Simulation summary

At the DFT (PBEsol) level, rutile-structured TiO₂ with Ti-site Sn substitution (6 in 8 f.u.) (one special quasirandom structure, stress-free, monoclinic Cm) (remark: not checked against measurements) shows a computed bandgap energy of 1.90 eV. At the r2SCAN on HSE06 geometries level, N on O's site next to a vacancy of Al in alpha-Al2O3 (space group R-3c) (charge -3, spin 1/2, about C1 symmetry, nucleus: Al with 1 N at 1.82 Å and 5 O at 1.89 to 2.01 Å, 1.82 Å from the atom with the most spin) shows an e²qQ/h of ²⁷Al of -10.4 MHz and a Voronoi atomic spin population ρ of 0.002 electrons.